Simulation summary

Within r2SCAN, lanthanum platinum antimonide (LaPtSb) (#156) is found to have a resistivity times mean free path, ρλ (in the basal plane) of 39.17 10⁻¹⁶ Ω m² and a resistivity times mean free path, ρλ (along c) of 28.11 10⁻¹⁶ Ω m². platinum titanium niobium sulfide (PtTiNb₂S₈) (#156) (biaxial ε_∥ = +1.2%, (0001) plane) was studied in rVV10, where its lowest optical phonon at the zone centre (negative if imaginary) equals 21.71 cm⁻¹. Cu3AgCl4 (I-42m) was studied in MACE-MPA-0 (machine-learned potential), where its lowest optical phonon at the zone centre (negative if imaginary) equals 33.92 cm⁻¹. Within PBEsol, CuSiAsS (#160) is found to have a shear modulus (Hill average) of 42.54 GPa, a Young's modulus (Hill average) of 109.7 GPa, an elastic constant C11 of 153.2 GPa, an elastic constant C12 of 63.58 GPa, an elastic constant C13 of 44.38 GPa and an elastic constant C33 of 168.0 GPa. Within r2SCAN, the La-Sc-Ru compound LaScRu (#129) (remark: doubtful) is found to have a resistivity at 300 K of 53.6 μΩ cm. the Ti-Cu-Zn-Al compound TiCuZnAl (#47) was studied in PET-OMat-S (machine-learned potential), where its lowest optical phonon at the zone centre (negative if imaginary) equals 121.4 cm⁻¹. K4H3F (I4/mmm) was studied in r2SCAN, where its lattice constant a equals 5.539 Å, its lattice constant c equals 11.13 Å, its density equals 1.735 g/cm³, its mean distance to the nearest neighbour equals 2.728 Å, its shortest distance from H to its first shell of neighbours equals 2.770 Å and its longest distance from H to its first shell of neighbours equals 2.909 Å. the Mo-Rh compound Mo₂Rh (#139) was studied in PBEsol, where its resistivity times mean free path, ρλ (in the basal plane) equals 8.360 10⁻¹⁶ Ω m² and its resistivity times mean free path, ρλ (along c) equals 11.85 10⁻¹⁶ Ω m².